Calculated properties

NScZn in P4/nmm, #129
functional: DFT (r2SCAN)
formation energy per atom: -1.43 eV per atom

GaH2Nb10Sn7V14 in Cmmm, #65
functional: DFT (PBEsol)
density: 8.12 g/cc
ΔE vs. competing phases: 58 meV/atom
density of states at the Fermi level: 1.25 per eV per atom

(01-18) N2Ta2Zr surface in R-3m, #166
functional: DFT (PBEsol)
surface energy: 2.27 J m⁻²

BeMn6Nb4Ni in P-3m1, #164
functional: DFT (PBEsol)
density: 8.54 g/cc
ΔE vs. competing phases: -3 meV/atom
density of states at the Fermi level: 0.57 per eV per atom